At the transition-state theory on rev-vdW-DF2//r2SCAN+rVV10 level, the reaction O-H* + butanal → O-(butanal·H)* on methylated a-SiO2 slab modeling SiOCH, bearing 2.8 Si-CH3 groups and 1.4 OH groups per nm² (1.45 nm² periodic slab, gas held at 10 Pa) (remark: this method missed its lab check on sticking probabilities; one patch of a glass that a learned potential made; the product can fall back, so it assumes a further step that takes 1 s; the slab may have a lower form) shows a log10 of net reaction events per site per second at 150 °C, disregarding competing reactions of -11.6, a log10 of net reaction events per site per second at 250 °C, disregarding competing reactions of -9.6, a log10 of net reaction events per site per second at 350 °C, disregarding competing reactions of -9.6 and a log10 of net reaction events per site per second at 450 °C, disregarding competing reactions of -10.3.
According to transition-state theory on optB88-vdW//r2SCAN+rVV10, the reaction Hf(OtBu)4 → Hf(OtBu)3* + OtBu* (Hf(OtBu)4 = tetrakis(tert-butoxo)hafnium) at a full inhibitor layer of acetic acid (bound by AcOH → C2H3O2* + ½ H2; 7.6 per nm²) on bare Ru(0001) (1.57 nm² cell, gas at 10 Pa) (remark: not checked against measurements; a surface atom is drawn up, over an unknown barrier; from a constrained structure, not a true saddle; the final products' energy is unknown; the inhibitors move aside, over an unknown barrier; with estimated vibrations) has a log10 of net reaction events per site per second at 150 °C, disregarding competing reactions of -79.4, a log10 of net reaction events per site per second at 250 °C, disregarding competing reactions of -65.3 and a log10 of net reaction events per site per second at 350 °C, disregarding competing reactions of -55.6.
At the transition-state theory on rev-vdW-DF2//r2SCAN+rVV10 level, the reaction N-H* + Mo(NMe2)4 → N-Mo(NMe2)3* + HNMe2 (Mo(NMe2)4 = tetrakis(dimethylamido)molybdenum) at a full inhibitor layer of acetic acid (bound by AcOH + NH2* → C2H3O2* + NH3; 4.3 per nm²) on a-Si3N4 with 4.3 NH2/nm² and 4.3 NH/nm² (1.16 nm² periodic slab, gas held at 10 Pa) (remark: not checked against measurements; its edge-sharing tetrahedra may be unusually reactive; its electronic state is in doubt; one patch of a glass that a learned potential made; the slab has a lower form; with estimated vibrations) shows a log10 of net reaction events per site per second at 150 °C, disregarding competing reactions of -19.7, a log10 of net reaction events per site per second at 250 °C, disregarding competing reactions of -16.5 and a log10 of net reaction events per site per second at 350 °C, disregarding competing reactions of -14.3.